Task: estimate the DFT (PBEsol) result for Ta3Mo3C4 in No. 99 (remark: without LO-TO splitting).
Answer: highest phonon wavenumber at q = 0 (without LO–TO splitting) 742 cm-1

Task: estimate the MACE-MPA-0 (machine-learned potential) result for CoAu3Al6 in No. 156 (remark: without LO-TO splitting).
Answer: highest phonon wavenumber at q = 0 (without LO–TO splitting) 342 cm-1

Task: estimate the PET-OMat-S (machine-learned potential) result for TiCo2Al2 in I4mm (remark: without LO-TO splitting).
Answer: highest phonon wavenumber at q = 0 (without LO–TO splitting) 350 cm-1

Task: estimate the MACE-MPA-0 (machine-learned potential) result for Ta3W3Mo in R3m (remark: without LO-TO splitting).
Answer: highest phonon wavenumber at q = 0 (without LO–TO splitting) 209 cm-1